Computed values

With transition-state theory on HSE06-D3(BJ)//r²SCAN+rVV10 with a ωB97M-V cluster correction, we obtain for the reaction (O)2Si(SiCl3)Cl* + H2O → (O)2Si(SiCl3)(OH)* + HCl (co-reactant's ligand exchange; following O-H* + Si2Cl6 → O-Si(SiCl3)Cl2* + HCl and then O-H* + O-Si(SiCl3)Cl2* → (O)2Si(SiCl3)Cl* + HCl; the grafted Si is bonded to two O of the surface; SiCl3 = trichlorosilyl) on a-SiO2 surface with an areal OH density of 4.1 × 10¹⁴ cm⁻² (1.45 nm² supercell) (remark: r2SCAN+rVV10 missed its lab check on barriers; a higher saddle may lie on the way; one patch of a glass that a learned potential made) a log10 of the rate constant of crossing the barrier in s⁻¹ (from the adsorbed state, 300 °C) of 4.5 and a log10 of the rate constant of crossing the barrier in s⁻¹ (from the adsorbed state, 400 °C) of 5.5.